Computed values

compound  space group  method  theoretical absorption onset relative to the band gap [eV]  threshold energy for direct absorption of 10 per micrometer [eV]  α at 589 nm (direct transitions only) [per μm]  ideal solar conversion efficiency of a 0.5 micron thick PV cell without phonon-assisted absorption [%]
rhombohedral K₃Sc₃HfS₈  R3̄m  r²SCAN shifted to the HSE06 gap  0.82  3.45  0.00  3.4
orthorhombic NaBi₃O₄At₂  Amm2  r²SCAN shifted to the HSE06 gap + spin-orbit coupling  0.07  2.15  9.2  29.1
monoclinic AgMgGaTe₃  Cm  r²SCAN+rVV10 shifted to the HSE06 gap  0.15  2.61  6.1  28.2
orthorhombic Cu₂MgSnSe₄  Pmn2₁  r²SCAN shifted to the HSE06 gap  0.07  1.97  14  30.2
monoclinic Zn₃AsI₂Cl  Pm  r²SCAN+rVV10 shifted to the HSE06 gap  0.30  3.80  0.18  14.0
rhombohedral PbInSeI  R3m  r²SCAN shifted to the HSE06 gap + spin-orbit coupling  0.52  1.60  27  9.6
orthorhombic NaAgPuSe₃  Cmcm  r²SCAN+rVV10 shifted to the HSE06 gap  0.31  1.34  26  21.9
tetragonal BaAg₂CrS₄  I4̄2m  r²SCAN shifted to the HSE06 gap  0.27  1.49  17  23.9